| Crystal | Case | Functional | Remark | Result |
|---|---|---|---|---|
| acac overlayer on the mixed Co/Si termination of CoSi(100) | 1.17 nm² cell, acac: acetylacetonate | RPBE//rev-vdW-DF2 | not checked against measurements | average formation energy ΔE_form per adsorbed species at 0.9 adsorbates/nm², with gaseous CH₄, H₂O and H₂ as references 5.94 eV; average formation energy ΔE_form per adsorbed species at 1.7 adsorbates/nm², with gaseous CH₄, H₂O and H₂ as references 5.95 eV; average formation energy ΔE_form per adsorbed species at 2.6 adsorbates/nm², with gaseous CH₄, H₂O and H₂ as references 6.30 eV; average formation energy ΔE_form per adsorbed species at 3.4 adsorbates/nm², with gaseous CH₄, H₂O and H₂ as references 6.73 eV; average formation energy ΔE_form per adsorbed species at 4.3 adsorbates/nm², with gaseous CH₄, H₂O and H₂ as references 6.97 eV; average formation energy ΔE_form per adsorbed species at 5.1 adsorbates/nm², with gaseous CH₄, H₂O and H₂ as references 7.38 eV |
| wurtzite GaN | point defect Niᵢ, charge +2, spin 1, about C3v symmetry, nucleus: Ni with 6 N at 2.08 to 2.33 Å and 6 Ga at 2.29 to 2.63 Å, part of the defect and with the most spin | HSE | not checked against measurements | nuclear quadrupole coupling constant e²qQ/h of ⁶¹Ni -1.48 MHz; asymmetry of the EFG tensor 0.00 |
| short-circuited Al(001)/BaTiO₃(001)/Al(001) capacitor with a tetragonal P4mm film | 16 cation planes thick, ending in TiO2 below and BaO above, fcc Al strained to fit the film, abrupt single-domain model, polarized away from the top interface, planes counted from the interface that the polarization points away from | r2SCAN+rVV10 | not checked against measurements; an electrode reconstructed | average atoms-in-molecules (AIM) charge per cation in cation layer 7 1.56 e; average atoms-in-molecules (AIM) charge per cation in cation layer 8 2.28 e; average atoms-in-molecules (AIM) charge per cation in cation layer 9 1.56 e; average atoms-in-molecules (AIM) charge per cation in cation layer 10 2.28 e; average atoms-in-molecules (AIM) charge per cation in cation layer 11 1.56 e; average atoms-in-molecules (AIM) charge per cation in cation layer 12 2.27 e |
| interstitial-type H defect near the boundary of non-crystalline HfO₂ on non-crystalline Al₂O₃ | site in a-Al₂O₃ at 0.8 Å from interface no. 2, bound to 1 O in the +1 state and to 2 Hf in the -1 state | HSE | one site in one model; the H stays a proton, with its electrons on the stack's own atoms; a charge may be bound only by the small cell; this method missed its lab check | isotropic part of the 177Hf hyperfine tensor at the atom with the largest spin, charge state 0 166.3 MHz |